TASK run on Sr2HfTiO6 [Fm-3m], at 10 GPa (remark: doubtful) finished: directional harmonic mean hole mass ⟨1/mh*⟩⁻¹ = 1.196 mₑ
r²SCAN run on orthorhombic K3NaAg2SbBi [Imm2] finished: directional harmonic mean hole mass ⟨1/mh*⟩⁻¹ = 1.148 mₑ, relative energy vs. the Pm ordering with 48% heteroatomic pairs = 0.147 meV per atom
r²SCAN run on orthorhombic MgBeZn2Se4 [Aem2] finished: directional harmonic mean hole mass ⟨1/mh*⟩⁻¹ = 0.395 mₑ, energy relative to the I-42m ordering = 7.374 meV per atom
optB88-vdW run on triclinic C10H14O4Pt [P-1], P = 2 GPa (remark: doubtful) finished: directional harmonic mean hole mass ⟨1/mh*⟩⁻¹ = 1.584 mₑ
r²SCAN+rVV10 run on monoclinic SnPt2Se6 [C2/m] finished: directional harmonic mean hole mass ⟨1/mh*⟩⁻¹ = 0.489 mₑ
LDA run on monoclinic Ge2SnCl7F [Cm] finished: directional harmonic mean hole mass ⟨1/mh*⟩⁻¹ = 1.088 mₑ
GGA-PBEsol run on tetragonal CaSnTe2 [P4/mmm] (remark: doubtful: the gap is so narrow that the bands may be inverted) finished: directional harmonic mean hole mass ⟨1/mh*⟩⁻¹ = 0.038 mₑ
HSE run on trigonal BaHfN2O8 [P-3m1] (remark: doubtful) finished: directional harmonic mean hole mass ⟨1/mh*⟩⁻¹ = 2.906 mₑ